Simulation summary

| Compound | Space group | System | Theory | Result |
|---|---|---|---|---|
| Ca4NF5 | Immm | at 300 K | r²SCAN | size of cubic forces relative to harmonic forces in per cent for classical thermal motion 19; percent of heat-carrying phonon scattering due to four-phonon processes 12; percentage contribution of tunneling to thermal conductivity 10 |
| Na1 S2 | #122 | - | r²SCAN | average on-site force constant of Na 28 N/m; average on-site force constant of S 130 N/m |